First-principles data

crystal & symmetry & system & theory & remark & result \\
\hline
bixbyite In2O3 & Ia-3 & Cr migration by the interstitial mechanism, path: the lowest for long-range travel, charge +3 & GGA-PBEsol & depends on the cell's size; not checked against measurements & migration barrier 1.47 eV \\
Rh(C$_2$H$_4$)(acac)/Rh(100) & - & acac: acetylacetonate & rev-vdW-DF2 & - & longest C-O bond length within the adsorbate 1.36 Å \\
In-Ga-Zn oxide (amorphous, 4:1:1 metal atomic ratio) & - & O atom (bonded to 3 In and 1 Zn at 1.97 to 2.17 Å), melt-quench model no. 6, without defects & r2SCAN with semicore states & such values missed their lab check; a learned potential made the glass & quadrupole coupling C_Q of ¹⁷O 1.98 MHz \\
Al$_3$Ni$_5$ & Cmmm & randomly distributed Ni_Al substitutional defects, 17% of Al sites or 6.2 defects per 100 total sites, initial magnetic moments parallel & r2SCAN on PBEsol geometries & this functional tends to overestimate metals' moments & density of states at the Fermi level 0.48 states/(eV atom) \\
hydroxylated ($\bar{1}$11) surface of monoclinic HfO$_2$ with 2.3 terminal and 2.3 bridging OH groups per nm² & - & C atom (bonded to O and Co; C-O 1.16 Å, C-Co 1.73 Å) of intact adsorbed Co(CO)3(NO), areal coverage of 0.76 per square nanometer & HSE06 ΔSCF on r2SCAN+rVV10 geometries & not checked against measurements; a bond of the surface opens; less sure, as electrons probably drifted into a level that the hole pulls down & core-level C 1s binding-energy shift (relative to C bonded to O and Co in gaseous Co(CO)3(NO)) -1.70 eV \\
Zn$_7$MgSe$_8$ & F$\bar{4}$3m & germanium on the selenium site (Ge$_{\mathrm{Se}}$), ordered alloy, 16e, Zn×4 at 2.47 Å on average, optimal growth conditions for the defect, Δμ_Ge = 0 eV, Δμ_Se = -1.7 eV (elemental reference) & r2SCAN with HSE06 band edges & not checked against measurements & formation energy with Fermi level at valence band top (charge +3) 0.91 eV; formation energy with Fermi level at valence band top (charge +2) 1.18 eV; formation energy with Fermi level at valence band top (charge +1) 1.62 eV; formation energy with Fermi level at valence band top (charge 0) 2.29 eV; formation energy with Fermi level at valence band top (charge -2) 5.74 eV; formation energy with Fermi level in mid gap 2.29 eV \\
amorphous Si2N2O with 1.7 NH2, 3.4 OH and 3.4 NH per nm² & - & Al atom (bonded to 3 C, and to O of the surface) of intact adsorbed AlMe3, coverage 0.85 per nm² & r2SCAN on r2SCAN+rVV10 geometries & one small patch, and a learned potential made the glass; the surface is metastable, as it has a lower form & Bader charge of Al (ground state) 2.32 e; Bader charge of Al (with the core hole, counting its charge) 2.43 e; adsorbate's gain of Bader electrons with the core hole (which overstates the charge transfer) 0.15 \\
amorphous Ga$_2$O$_3$ (a-Ga$_2$O$_3$) & - & O atom (bonded to 3 Ga; 3.08 Å from the defect) (the higher in coupling of 2 such) at interstitial H (charge -1; as a hydroxyl; nearest metals Ga at 2.4 Å, Ga at 2.6 Å, Ga at 2.6 Å, Ga at 2.7 Å and Ga at 2.8 Å) & HSE06 on r2SCAN geometries & such values missed their lab check; a learned potential made the glass; metals trap two of the electrons; includes a lasting rearrangement of the glass & quadrupole coupling C_Q of ¹⁷O 4.50 MHz \\